Computed values

HSE06 on r2SCAN geometries predicts that an O atom (bonded to 2 Ga and 1 Zn; 1.91 Å from the defect) at an O vacancy (charge +2; the missing O was bonded to 1 In, 1 Ga and 2 Zn; nearest metals In at 2.4 Å, Zn at 2.4 Å, Ga at 2.6 Å, Zn at 3.0 Å and Zn at 3.2 Å) in a-InGaZnO4 (cooling rate 270 K/ps) (remark: such values missed their lab check; a learned potential made the glass) has a C_Q (e²qQ/h) of ¹⁷O of 4.31 MHz.